Computed values

GFN1-xTB (tight binding) predicts that monoclinic CoMo2S4 (space group C2/m, #12) (under biaxial strain of -2.25% in the (010) plane, other dimensions fixed) has an electronic density of states near the Fermi level (within about 0.2 eV) of 0.705 states/eV per atom, an E_strain of 13.63 meV atom⁻¹ and an avg. in-plane stress (+ = tension) of -6.529 GPa. DFT-PBEsol predicts that hexagonal Br2ClK3 (space group P-6m2, #187) (19% unlike-species pairs, P-6m2 ordering) has a ΔHf of -1.86 eV per atom. PW91 gives hexagonal NbP (space group P-6m2, #187) an electronic density of states near the Fermi level (within about 0.2 eV) of 0.292 states/eV per atom and an avg. Fermi velocity vF of 3.093 10⁵ m/s. SevenNet-l3i5 (machine-learned potential) predicts that Ba2AgSb (space group Fm-3m) (+3% biaxial strain in the (001) plane) (remark: without LO-TO splitting) has an ω_max(Γ) of 73 1/cm. DFT-PBE gives trigonal MgO2Zn (space group P3m1, #156) (-0.8% (0001) biaxial strain) a unit-cell edge length a of 3.269 angstrom, a c-axis lattice parameter of 15.77 angstrom, a theoretical density of 4.153 g/cm3, an avg. NN distance rNN of 1.988 angstrom, a shortest Zn–X distance (X in the first shell) of 1.992 angstrom and a first-shell Zn bond distance (max.) of 2.013 angstrom. Measurements on CSi (phase not stated) find a hole mass of 1 m_e (mean value). DFT (LDA) gives 2H-CSi (space group P63mc, #186) a directionally averaged hole effective mass (harmonic mean) of 0.742 m_e. DFT (LDA) gives Pb2ZrTiO6 (space group P4/mmm) (at 7.5 GPa) (remark: doubtful) an electron effective mass of 0.67 m_e. DFT-PBEsol gives WMoRu6 (space group P-6m2) (+1% biaxial strain in the (0001) plane) an electronic density of states near the Fermi level (within about 0.2 eV) of 1.005 states/eV per atom, an E_strain of 5.622 meV atom⁻¹ and an avg. in-plane stress (+ = tension) of 6.207 GPa. PET-OMat-S (machine-learned potential) predicts that YB2C2 (space group P4/mbm) has a ΔHf of -0.50 eV per atom. DFT-PBE predicts that a sheet of CrSiTe3 (+3% biaxial strain in its plane) has an avg. NN distance rNN of 2.566 angstrom, a geometric thickness (center to center of the outermost atoms) of 3.352 angstrom, a shortest Cr–X distance (X in the first shell) of 2.815 angstrom and a first-shell Cr bond distance (max.) of 2.815 angstrom. r2SCAN+SOC gives SnSi2CGe2 (space group P3m1) (+1% biaxial strain in the (0001) plane) an E_strain of 2.698 meV atom⁻¹ and an avg. in-plane stress (+ = tension) of 2.184 GPa. MACE-MPA-0 (machine-learned potential) predicts that orthorhombic CrN2W (space group Pmm2, #25) (uniaxial strain ε = -2% along [010]) has an average volume per atom of 9.0 A^3/atom. DFT (LDA) predicts that NiAs-type BiNi (space group P63/mmc, #194) (+1.6% (11-20) biaxial strain) has an electronic density of states near the Fermi level (within about 0.2 eV) of 0.658 states/eV per atom. DFT-PBE gives monoclinic Pd2PtSi4Ti (space group Pm, #6) (uniaxial strain ε = -2% along [010]) an electronic density of states near the Fermi level (within about 0.2 eV) of 0.551 states/eV per atom. Experimentally, unstrained O2Ti (anatase, I41/amd) has an electron mass of 1 m_e (single crystal). DFT-PBEsol predicts that tetragonal O2Ti (space group P42/nmc, #137) (using the ZrO2 cell parameters) has an electron effective mass of 0.71 m_e. AM05 gives PtPd2NiSi4 (space group Pm) an electronic density of states near the Fermi level (within about 0.2 eV) of 0.263 states/eV per atom. RPBE gives full-Heusler AlRu2Ti an electronic density of states near the Fermi level (within about 0.2 eV) of 0.920 states/eV per atom, an avg. Fermi velocity vF of 3.227 10⁵ m/s, a GH of 91.89 GPa, a VRH Young's modulus of 238.4 GPa, an elastic stiffness constant C11 of 315.8 GPa and an elastic stiffness constant C12 of 136.1 GPa. DFT-PBEsol gives cubic CoFeNi2 (space group F-43m, #216) a net magnetic moment μ of 1.38 μ_B/atom. MACE-MPA-0+D3(BJ) (machine-learned potential) predicts that InAl3O6 (space group R3) has an average volume per atom of 9.5 A^3/atom. DFT (r2SCAN) predicts that a sheet of Se5TeW3 has a calculated smallest direct gap of 1.551 eV. PET-MAD-S 1.6+D3(BJ) (machine-learned potential) predicts that monoclinic AlGa3O6 (space group Cm, #8) (uniaxial strain ε = +2% along [010]) has an E_strain of 3.543 meV atom⁻¹ and an axial stress under uniaxial loading (tensile positive) of 5.584 GPa. DFT-PBEsol gives a sheet of GeSb2SeTe3 (remark: doubtful) a VBM depth below vacuum of 5.69 eV. PET-OMat-S (machine-learned potential) predicts that trigonal HgMn3STe3 (space group P3m1, #156) has a K0 of 34 GPa. DFT (LDA) gives rhombohedral Cd6Se5Te (space group R3, #146) an average volume per atom of 28.2 A^3/atom. DFT (LDA) predicts that Co2Pd (space group P-3m1) has a unit-cell edge length a of 2.564 angstrom, a c-axis lattice parameter of 6.142 angstrom, a theoretical density of 10.65 g/cm3, an avg. NN distance rNN of 2.431 angstrom, a shortest Pd–X distance (X in the first shell) of 2.564 angstrom and a first-shell Pd bond distance (max.) of 2.609 angstrom. SevenNet-l3i5 (machine-learned potential) predicts that trigonal B2NP (space group P3m1, #156) (remark: doubtful: it relaxed to a cell whose proportions differ from the given one's by over 8%) has a lowest optical-branch frequency at the BZ center (negative for an imaginary mode) of 272.1 1/cm. DFT-PBEsol gives orthorhombic Cu3Mn (space group Pmmm, #47) (-3% (001) biaxial strain) a net magnetic moment μ of 0.00 μ_B/atom. DFT-PBE predicts that trigonal ClLiNiO6 (space group P312, #149) (+1% (11-20) biaxial strain) has a calculated bandgap energy of 1.07 eV. DFT-PBE predicts that monoclinic Ga2InN4Sc (space group Pm, #6) (uniaxial strain ε = +4.5% along [100]) (remark: without LO-TO splitting) has an ω_max(Γ) of 621 1/cm. DFT-PBE gives Tb5CoBi3 (space group P63/mcm) an average volume per atom of 27.3 A^3/atom. In the lab, AuIn (phase not stated) shows a formation enthalpy of -10.8 kcal/mol, or -0.234 eV/atom (298.15 K). PBE+D3(BJ) gives tetragonal AuIn (space group P4/mmm, #123) a ΔHf of -0.11 eV per atom. BLYP gives orthorhombic AuInSe (space group Cmme, #67) an electronic density of states near the Fermi level (within about 0.2 eV) of 0.206 states/eV per atom.